[r2SCAN meta-GGA] amorphous In-Zn oxide (In:Zn = 1:5), Zn atom (bonded to 4 O; 3.85 Å from the defect) at an O vacancy holding one H (charge +1; as H on metal; the missing O was bonded to 2 In and 2 Zn; nearest metals Zn at 2.0 Å, Zn at 2.0 Å, In at 2.2 Å, In at 2.9 Å and Zn at 3.2 Å) (remark: not checked against measurements; a learned potential made the glass; without the cell's charged background, about 0.2 eV higher per unit of positive charge; with the core hole its sign may differ): initial-state ΔBE(Zn 1s) vs. the Zn mean in the defect-free film = -0.05 eV, initial-state Zn 1s core-level binding energy shift relative to the same atom in the defect-free structure = 0.18 eV
[r2SCAN meta-GGA] amorphous 1:2:1 indium-gallium-zinc oxide, Zn atom (bonded to 4 O; 3.24 Å from the defect) at an O vacancy holding one H (charge -1; as H on metal; the missing O was bonded to 1 In, 1 Ga and 1 Zn; nearest metals Ga at 1.6 Å, Zn at 1.7 Å, In at 2.5 Å, Zn at 3.2 Å and Ga at 3.2 Å) (remark: not checked against measurements; a learned potential made the glass; metals trap two of the electrons, and in HSE06 such forms are almost never as stable as charge +1; without the cell's charged background, about 0.2 eV higher per unit of positive charge; with the core hole its sign may differ): initial-state ΔBE(Zn 1s) vs. the Zn mean in the defect-free film = -0.12 eV, initial-state Zn 1s core-level binding energy shift relative to the same atom in the defect-free structure = -0.18 eV
[r2SCAN meta-GGA] amorphous 2:1:3 indium-gallium-zinc oxide, Zn atom (bonded to 4 O; to 5 O without the defect; 2.94 Å from the defect) at an O vacancy holding one H (charge -1; as H on metal; the missing O was bonded to 2 In and 2 Zn; nearest metals In at 1.4 Å, In at 2.3 Å, Zn at 2.4 Å, Zn at 3.1 Å and Zn at 3.1 Å) (remark: not checked against measurements; a learned potential made the glass; it may ionize in a larger cell; metals trap two of the electrons, and in HSE06 such forms are almost never as stable as charge +1; without the cell's charged background, about 0.2 eV higher per unit of positive charge; with the core hole its sign may differ): initial-state ΔBE(Zn 1s) vs. the Zn mean in the defect-free film = 0.39 eV, initial-state Zn 1s core-level binding energy shift relative to the same atom in the defect-free structure = 0.38 eV
[r2SCAN meta-GGA] a-In-Zn-O (cation ratio In:Zn = 1:2), Zn atom (bonded to 4 O; 2.50 Å from the defect) at interstitial H (charge +1; as a hydroxyl; nearest metals Zn at 2.3 Å, Zn at 2.5 Å, In at 2.7 Å, In at 2.7 Å and In at 2.7 Å) (remark: not checked against measurements; a learned potential made the glass; without the cell's charged background, about 0.2 eV higher per unit of positive charge; with the core hole its sign may differ): initial-state ΔBE(Zn 1s) vs. the Zn mean in the defect-free film = 0.17 eV, initial-state Zn 1s core-level binding energy shift relative to the same atom in the defect-free structure = 0.13 eV
[r2SCAN meta-GGA] a-Ga-Zn-O (cation ratio Ga:Zn = 1:2), Zn atom (bonded to 4 O; 3.92 Å from the defect) at interstitial H (charge -1; as H on metal; nearest metals Zn at 1.6 Å, Zn at 1.7 Å, Zn at 2.9 Å, Zn at 3.1 Å and Ga at 3.2 Å) (remark: not checked against measurements; a learned potential made the glass; usually not the lowest form at this charge; without the cell's charged background, about 0.2 eV higher per unit of positive charge; with the core hole its sign may differ): initial-state ΔBE(Zn 1s) vs. the Zn mean in the defect-free film = -0.34 eV, initial-state Zn 1s core-level binding energy shift relative to the same atom in the defect-free structure = -0.30 eV
[r2SCAN meta-GGA] amorphous Ga-Zn oxide (Ga:Zn = 1:5), Zn atom (bonded to 4 O; 2.46 Å from the defect) at interstitial H (charge -1; as a hydroxyl; nearest metals Zn at 2.4 Å, Zn at 2.4 Å, Zn at 2.5 Å, Ga at 2.6 Å and Zn at 2.8 Å) (remark: not checked against measurements; a learned potential made the glass; metals trap two of the electrons, and in HSE06 such forms are almost never as stable as charge +1; without the cell's charged background, about 0.2 eV higher per unit of positive charge; with the core hole its sign may differ): initial-state ΔBE(Zn 1s) vs. the Zn mean in the defect-free film = 0.18 eV, initial-state Zn 1s core-level binding energy shift relative to the same atom in the defect-free structure = 0.08 eV
[r2SCAN meta-GGA] a-Ga-Zn-O (cation ratio Ga:Zn = 2:1), Zn atom (bonded to 4 O; 3.58 Å from the defect) at interstitial H (charge -1; as H on metal; nearest metals Zn at 1.6 Å, Ga at 1.9 Å, Ga at 2.9 Å, Ga at 2.9 Å and Ga at 3.0 Å) (remark: not checked against measurements; a learned potential made the glass; usually not the lowest form at this charge; without the cell's charged background, about 0.2 eV higher per unit of positive charge; with the core hole its sign may differ): initial-state ΔBE(Zn 1s) vs. the Zn mean in the defect-free film = -0.29 eV, initial-state Zn 1s core-level binding energy shift relative to the same atom in the defect-free structure = -0.18 eV
[r2SCAN meta-GGA] amorphous 2:1:2 indium-gallium-zinc oxide, Zn atom (neighbours O at 1.98, 2.02 and 2.07 Å; H at 1.67 Å; nearest metal Zn at 2.66 Å; 1.67 Å from the defect) at interstitial H (charge -1; as H on metal; nearest metals Zn at 1.7 Å, Zn at 1.7 Å, In at 3.2 Å, In at 3.2 Å and Zn at 3.5 Å) (remark: not checked against measurements; a learned potential made the glass; usually not the lowest form at this charge; without the cell's charged background, about 0.2 eV higher per unit of positive charge; with the core hole its sign may differ): initial-state ΔBE(Zn 1s) vs. the Zn mean in the defect-free film = 0.23 eV, initial-state Zn 1s core-level binding energy shift relative to the same atom in the defect-free structure = 0.38 eV
[r2SCAN meta-GGA] amorphous 3:1:1 indium-gallium-zinc oxide, Zn atom (bonded to 4 O; 2.66 Å from the defect) at an O vacancy (charge +2; the missing O was bonded to 3 In and 1 Zn; nearest metals In at 2.5 Å, In at 2.6 Å, Zn at 2.7 Å, In at 2.9 Å and In at 3.4 Å) (remark: not checked against measurements; a learned potential made the glass; without the cell's charged background, about 0.2 eV higher per unit of positive charge; with the core hole its sign may differ): initial-state ΔBE(Zn 1s) vs. the Zn mean in the defect-free film = 0.67 eV, initial-state Zn 1s core-level binding energy shift relative to the same atom in the defect-free structure = 0.68 eV
[r2SCAN meta-GGA] a-Ga-Zn-O (cation ratio Ga:Zn = 1:1), Zn atom (bonded to 4 O; 3.87 Å from the defect) at an O vacancy (charge 0; the missing O was bonded to 1 Ga and 3 Zn; nearest metals Zn at 1.5 Å, Zn at 1.6 Å, Zn at 1.9 Å, Ga at 1.9 Å and Zn at 3.7 Å) (remark: not checked against measurements; a learned potential made the glass; with the core hole its sign may differ): initial-state ΔBE(Zn 1s) vs. the Zn mean in the defect-free film = -0.27 eV, initial-state Zn 1s core-level binding energy shift relative to the same atom in the defect-free structure = -0.05 eV
[r2SCAN meta-GGA] amorphous 1:3:2 indium-gallium-zinc oxide, Zn atom (bonded to 4 O; 2.28 Å from the defect) at an O vacancy (charge 0; the missing O was bonded to 2 In and 2 Zn; nearest metals Zn at 1.4 Å, In at 1.8 Å, Zn at 2.3 Å, In at 3.1 Å and Zn at 3.2 Å) (remark: not checked against measurements; a learned potential made the glass; with the core hole its sign may differ): initial-state ΔBE(Zn 1s) vs. the Zn mean in the defect-free film = 0.73 eV, initial-state Zn 1s core-level binding energy shift relative to the same atom in the defect-free structure = 0.43 eV
[r2SCAN meta-GGA] amorphous In-Ga-Zn oxide (In:Ga:Zn = 1:4:1), Zn atom (bonded to 4 O; to 5 O without the defect; 1.99 Å from the defect) at an O vacancy (charge +2; the missing O was bonded to 2 Ga and 1 Zn; nearest metals Zn at 2.0 Å, Ga at 2.3 Å, Ga at 2.6 Å, In at 3.0 Å and Ga at 3.7 Å) (remark: not checked against measurements; a learned potential made the glass; includes a lasting rearrangement of the glass; without the cell's charged background, about 0.2 eV higher per unit of positive charge; with the core hole its sign may differ): initial-state ΔBE(Zn 1s) vs. the Zn mean in the defect-free film = -0.05 eV, initial-state Zn 1s core-level binding energy shift relative to the same atom in the defect-free structure = -0.12 eV
[r2SCAN meta-GGA] amorphous In-Ga-Zn oxide (In:Ga:Zn = 5:1:3), Zn atom (bonded to 5 O; 3.35 Å from the defect) at interstitial H (charge -1; as H on metal; nearest metals Zn at 1.7 Å, In at 1.9 Å, Zn at 2.5 Å, Ga at 2.9 Å and In at 3.2 Å) (remark: not checked against measurements; a learned potential made the glass; usually not the lowest form at this charge; without the cell's charged background, about 0.2 eV higher per unit of positive charge; with the core hole its sign may differ): initial-state ΔBE(Zn 1s) vs. the Zn mean in the defect-free film = -0.12 eV, initial-state Zn 1s core-level binding energy shift relative to the same atom in the defect-free structure = -0.08 eV
[r2SCAN meta-GGA] non-crystalline InGaZnO4, Zn atom (bonded to 4 O; 3.85 Å from the defect) at interstitial H (charge -1; as H on metal; nearest metals In at 1.8 Å, In at 2.2 Å, Zn at 2.4 Å, Ga at 3.1 Å and Ga at 3.3 Å) (remark: not checked against measurements; a learned potential made the glass; usually not the lowest form at this charge; includes a lasting rearrangement of the glass; without the cell's charged background, about 0.2 eV higher per unit of positive charge; with the core hole its sign may differ): initial-state ΔBE(Zn 1s) vs. the Zn mean in the defect-free film = 0.03 eV, initial-state Zn 1s core-level binding energy shift relative to the same atom in the defect-free structure = -0.10 eV
[r2SCAN meta-GGA] amorphous 1:1:4 indium-gallium-zinc oxide, Zn atom (bonded to 4 O; to 5 O without the defect; 2.41 Å from the defect) at interstitial H (charge +1; as a hydroxyl; nearest metals Zn at 2.4 Å, Zn at 2.5 Å, Zn at 2.5 Å, Zn at 2.7 Å and In at 3.2 Å) (remark: not checked against measurements; a learned potential made the glass; without the cell's charged background, about 0.2 eV higher per unit of positive charge; with the core hole its sign may differ): initial-state ΔBE(Zn 1s) vs. the Zn mean in the defect-free film = 0.32 eV, initial-state Zn 1s core-level binding energy shift relative to the same atom in the defect-free structure = 0.31 eV
[r2SCAN meta-GGA] a-In-Zn-O (cation ratio In:Zn = 1:3), Zn atom (neighbours O at 2.01, 2.06, 2.10 and 2.25 Å; H at 1.63 Å; nearest metal Zn at 3.14 Å; 1.63 Å from the defect) at an O vacancy with one H 2.1 Å away (charge -1; as H on metal; the missing O was bonded to 2 In and 2 Zn; the metals nearest to the vacant site are Zn at 1.7 Å, In at 2.0 Å, Zn at 2.3 Å, In at 2.6 Å and Zn at 2.6 Å) (remark: not checked against measurements; a learned potential made the glass; it may ionize in a larger cell; metals trap two of the electrons, and in HSE06 such forms are almost never as stable as charge +1; without the cell's charged background, about 0.2 eV higher per unit of positive charge; with the core hole its sign may differ): initial-state ΔBE(Zn 1s) vs. the Zn mean in the defect-free film = 0.11 eV, initial-state Zn 1s core-level binding energy shift relative to the same atom in the defect-free structure = -0.04 eV
[r2SCAN meta-GGA] amorphous In-Zn oxide (In:Zn = 1:1), Zn atom (bonded to 4 O; 2.60 Å from the defect) at an O vacancy with one H 4.2 Å away (charge +1; as H on metal; the missing O was bonded to 3 In and 1 Zn; the metals nearest to the vacant site are In at 2.0 Å, In at 2.3 Å, In at 2.5 Å, Zn at 2.6 Å and Zn at 2.6 Å) (remark: not checked against measurements; a learned potential made the glass; without the cell's charged background, about 0.2 eV higher per unit of positive charge; with the core hole its sign may differ): initial-state ΔBE(Zn 1s) vs. the Zn mean in the defect-free film = 0.02 eV, initial-state Zn 1s core-level binding energy shift relative to the same atom in the defect-free structure = -0.15 eV
[r2SCAN meta-GGA] amorphous 1:3:6 indium-gallium-zinc oxide, Zn atom (neighbours O at 1.96, 1.98, 2.07 and 2.24 Å; H at 1.68 Å; nearest metal Zn at 2.74 Å; 1.68 Å from the defect) at two interstitial H from a split H2 (charge 0; as one H on metal and a hydroxyl; the metals nearest to either H are Zn at 1.7 Å, Zn at 1.8 Å, Ga at 2.3 Å, Zn at 2.5 Å and In at 2.7 Å) (remark: not checked against measurements; a learned potential made the glass; with the core hole its sign may differ): initial-state ΔBE(Zn 1s) vs. the Zn mean in the defect-free film = 0.16 eV, initial-state Zn 1s core-level binding energy shift relative to the same atom in the defect-free structure = 0.00 eV
[r2SCAN meta-GGA] amorphous 3:1:2 indium-gallium-zinc oxide, Zn atom (neighbours O at 1.91, 1.95 and 2.07 Å; H at 1.65 Å; nearest metal Zn at 2.72 Å; 1.65 Å from the defect) at an O vacancy with one H 2.8 Å away (charge -1; as H on metal; the missing O was bonded to 2 In, 1 Ga and 1 Zn; the metals nearest to the vacant site are In at 1.5 Å, In at 2.1 Å, Zn at 2.2 Å, Ga at 2.2 Å and Ga at 3.4 Å) (remark: not checked against measurements; a learned potential made the glass; metals trap two of the electrons, and in HSE06 such forms are almost never as stable as charge +1; without the cell's charged background, about 0.2 eV higher per unit of positive charge; with the core hole its sign may differ): initial-state ΔBE(Zn 1s) vs. the Zn mean in the defect-free film = -0.11 eV, initial-state Zn 1s core-level binding energy shift relative to the same atom in the defect-free structure = 0.33 eV
[r2SCAN meta-GGA] amorphous 3:2:1 indium-gallium-zinc oxide, Zn atom (bonded to 5 O; 3.16 Å from the defect) at interstitial H (charge +1; as a hydroxyl; nearest metals Ga at 2.5 Å, In at 2.6 Å, In at 2.7 Å, In at 2.8 Å and In at 2.8 Å) (remark: not checked against measurements; a learned potential made the glass; without the cell's charged background, about 0.2 eV higher per unit of positive charge; with the core hole its sign may differ): initial-state ΔBE(Zn 1s) vs. the Zn mean in the defect-free film = -0.31 eV, initial-state Zn 1s core-level binding energy shift relative to the same atom in the defect-free structure = -0.13 eV
[r2SCAN meta-GGA] amorphous 5:1:6 indium-gallium-zinc oxide, Zn atom (bonded to 5 O; to 4 O without the defect; 2.43 Å from the defect) at an O vacancy holding one H (charge -1; as H on metal; the missing O was bonded to 4 In; nearest metals In at 1.5 Å, In at 2.1 Å, In at 2.2 Å, In at 2.5 Å and Zn at 3.7 Å) (remark: not checked against measurements; a learned potential made the glass; it may ionize in a larger cell; metals trap two of the electrons, and in HSE06 such forms are almost never as stable as charge +1; without the cell's charged background, about 0.2 eV higher per unit of positive charge; with the core hole its sign may differ): initial-state ΔBE(Zn 1s) vs. the Zn mean in the defect-free film = 0.05 eV, initial-state Zn 1s core-level binding energy shift relative to the same atom in the defect-free structure = -0.03 eV
[r2SCAN meta-GGA] a-In-Zn-O (cation ratio In:Zn = 5:1), Zn atom (bonded to 4 O; to 5 O without the defect; 2.84 Å from the defect) at interstitial H (charge +1; as a hydroxyl; nearest metals In at 2.6 Å, In at 2.6 Å, In at 2.6 Å, In at 2.8 Å and Zn at 2.8 Å) (remark: not checked against measurements; a learned potential made the glass; includes a lasting rearrangement of the glass; without the cell's charged background, about 0.2 eV higher per unit of positive charge; with the core hole its sign may differ): initial-state ΔBE(Zn 1s) vs. the Zn mean in the defect-free film = 0.39 eV, initial-state Zn 1s core-level binding energy shift relative to the same atom in the defect-free structure = 0.15 eV
[r2SCAN meta-GGA] amorphous 2:1:1 indium-gallium-zinc oxide, Zn atom (bonded to 4 O; 3.31 Å from the defect) at an O vacancy (charge +2; the missing O was bonded to 1 In, 2 Ga and 1 Zn; nearest metals Ga at 2.1 Å, Ga at 2.3 Å, In at 2.7 Å, Ga at 3.0 Å and Zn at 3.0 Å) (remark: not checked against measurements; a learned potential made the glass; includes a lasting rearrangement of the glass; without the cell's charged background, about 0.2 eV higher per unit of positive charge; with the core hole its sign may differ): initial-state ΔBE(Zn 1s) vs. the Zn mean in the defect-free film = -0.40 eV, initial-state Zn 1s core-level binding energy shift relative to the same atom in the defect-free structure = 0.06 eV
[r2SCAN meta-GGA] amorphous 10:1:1 indium-gallium-zinc oxide, Zn atom (bonded to 5 O; to 4 O without the defect; 3.89 Å from the defect) at an O vacancy holding two H (charge 0; as two H on metals; the missing O was bonded to 3 In and 1 Ga; nearest metals Ga at 1.8 Å, In at 2.3 Å, In at 2.4 Å, In at 2.5 Å and In at 3.6 Å) (remark: not checked against measurements; a learned potential made the glass; includes a lasting rearrangement of the glass; with the core hole its sign may differ): initial-state ΔBE(Zn 1s) vs. the Zn mean in the defect-free film = 0.03 eV, initial-state Zn 1s core-level binding energy shift relative to the same atom in the defect-free structure = -0.39 eV